Simulation summary

With PBEsol, we obtain for Ga2Al2GeO8 (C2/m) (at 1.5 GPa) a harmonic average of the effective mass of holes over crystal directions of 2.901 m_0.